DFT results

r2SCAN with semicore states gives an In atom (bonded to 5 O at 2.09 to 2.24 Å) in a-InGaZnO$_{4}$ (defect-free, quenched sample 1) (remark: such values missed their lab check, which had only other elements; a learned potential made the glass) a ¹¹⁵In nuclear quadrupole coupling constant (C_Q) of 351 MHz.